{"compound": "Ta2N", "space_group": "P-3m1", "system": "randomly placed H atoms on N sites, 6.1 per 100 lattice sites, or 18% of the N sites", "method": "PBEsol", "shortest H–H distance [Å]": 2.96, "minimum interatomic distance r_min for H-N pairs [Å]": 2.98, "minimum interatomic distance r_min for H-Ta pairs [Å]": 2.12, "shortest N–N distance [Å]": 3.01, "minimum interatomic distance r_min for N-Ta pairs [Å]": 2.13, "shortest Ta–Ta distance [Å]": 2.91}
{"compound": "TaC (tantalum carbide)", "space_group": "Fm3̄m, cubic", "system": "H randomly substituted for C, concentration 6% on the carbon sublattice, 2.9 per 100 sites overall", "method": "PBEsol", "shortest H–H distance [Å]": 3.06, "minimum interatomic distance r_min for H-C pairs [Å]": 3.00, "minimum interatomic distance r_min for H-Ta pairs [Å]": 2.06, "shortest C–C distance [Å]": 3.10, "minimum interatomic distance r_min for C-Ta pairs [Å]": 2.13, "shortest Ta–Ta distance [Å]": 3.06}